| Crystal | Case | Theory | Magnetic moment within the N's atomic spheres (at 3.8 fs) [μB] | Magnetic moment within the N's atomic spheres (at 7.41 fs) [μB] | Magnetic moment within the N's atomic spheres (at 10.92 fs) [μB] | Magnetic moment within the N's atomic spheres (at 16.1 fs) [μB] | Magnetic moment within the N's atomic spheres (at 22.26 fs) [μB] | Magnetic moment within the N's atomic spheres (at 29.6 fs) [μB] |
|---|---|---|---|---|---|---|---|---|
| free monolayer of h-BN | recoil ejection of N from the surface, kick 25° from the outward normal at a random open azimuth to the N atom, which has 3 N-B bonds to the surface and is outermost, 4.06 nm² cell at 0 K, one trajectory after a recoil of 20.71 eV | r²SCAN molecular dynamics | 0.00 | 0.00 | 0.00 | 1.08 | 1.26 | 1.51 |